- Mn8Pd15Ge8H in F-43m: a learned potential, on a structure that the potential relaxed and DFT didn't equilibrium volume V_0 from ML force field relaxation only (no DFT relaxation) 14.35 A^3/atom, MLIP formation energy (MLIP-relaxed structure, no DFT relaxation) -0.431 eV per atom, machine-learned force field energy above the hull of competing phases (MLFF-optimised geometry, not optimised by DFT) 52 meV atom⁻¹
- Na2ZnTeO5 in C2/c: a learned potential, on a structure that the potential relaxed and DFT didn't equilibrium volume V_0 from ML force field relaxation only (no DFT relaxation) 12.02 A^3/atom, MLIP formation energy (MLIP-relaxed structure, no DFT relaxation) -1.579 eV per atom, machine-learned force field energy above the hull of competing phases (MLFF-optimised geometry, not optimised by DFT) 99 meV atom⁻¹
- LaZr2RuSn in P4/nmm: a learned potential, on a structure that the potential relaxed and DFT didn't equilibrium volume V_0 from ML force field relaxation only (no DFT relaxation) 24.06 A^3/atom, MLIP formation energy (MLIP-relaxed structure, no DFT relaxation) -0.630 eV per atom, machine-learned force field energy above the hull of competing phases (MLFF-optimised geometry, not optimised by DFT) 66 meV atom⁻¹
- Ba2Ta6Ru51 in P321: a learned potential, on a structure that the potential relaxed and DFT didn't equilibrium volume V_0 from ML force field relaxation only (no DFT relaxation) 15.70 A^3/atom, MLIP formation energy (MLIP-relaxed structure, no DFT relaxation) -0.009 eV per atom, machine-learned force field energy above the hull of competing phases (MLFF-optimised geometry, not optimised by DFT) 89 meV atom⁻¹